Simulation summary

Crystal  Space group  Case  Method  Atomic volume [Å^3/atom]
K4Na2SbBi  P-6m2  -2.4% uniaxial strain along [1-100]  r²SCAN  38.0